First-principles data

compound  space group  case  method  unit-cell parameter a [Å]  length of lattice vector b [Å]  lattice parameter c [Å]  density ρ [g/cm³]  avg. NN distance r_NN [Å]  smallest first-neighbour distance of oxygen [Å]
monoclinic C4H9NO4Se  Pc, #7  external pressure of 3 GPa  HSE06+D3  6.583  4.725  11.76  2.168  1.151  1.038